Calculated properties

Q: What does PBEsol give for a neutral Se monovacancy (V<sub>Se</sub>) in alpha-CdIn<sub>2</sub>Se<sub>4</sub> (relative to the pure elements, supercell of 28 atoms)?
A: The formation energy is 2.0 eV.